DFT results

DFT (r2SCAN) gives an O atom (bonded to 1 Ga and 2 Zn; 2.69 Å from the defect) at an O vacancy holding two H (charge 0; as two H on metals; the missing O was bonded to 2 In, 1 Ga and 1 Zn; nearest metals Ga at 1.7 Å, Zn at 2.0 Å, In at 2.2 Å, In at 2.6 Å and Zn at 3.3 Å) in amorphous InGaZnO4 quenched at 3 K/ps (remark: not checked against measurements; a learned potential made the glass; with the core hole its sign may differ) an O 1s binding energy shift in the initial-state approximation, relative to the O mean in the pristine film of 0.11 eV and an initial-state O 1s core-level shift (CLS) from the same atom's binding energy in the pristine structure of -0.03 eV.